DFT results

compound	case	theory	remark	log10 of the net turnover frequency in s⁻¹ at 150 °C, neglecting competing reactions	log10 of the net turnover frequency in s⁻¹ at 250 °C, neglecting competing reactions	log10 of the net turnover frequency in s⁻¹ at 350 °C, neglecting competing reactions
a-SiO2 with a surface OH coverage of 4.1 per nm²	reaction O-[C3H9Si]* + Ir(acac)3 → O-Ir(acac)2* + [C3H9Si]acac (Ir(acac)3 = tris(acetylacetonato)iridium) at a full inhibitor layer of (dimethylamino)trimethylsilane (bound by SiMe3(NMe2) + H* → SiC3H9* + C2H7N; 2.8 per nm²), less one molecule per cell,, A = 1.45 nm², P = 10 Pa	transition-state theory on r2SCAN+rVV10	not checked against measurements; a higher saddle may lie on the way; one patch of a glass that a learned potential made; the slab has a lower form; with estimated vibrations	-34.4	-28.7	-24.8